formula & symmetry & functional & remark & energy of mixing from CsBrF2 and CsBrCl2 in the P63/mmc structure [meV/atom] \\
\hline
CsBrClF & P6₃mc, #186 & r2SCAN+D4 & doubtful: it includes the strain energy of another functional's geometry & -1.752 \\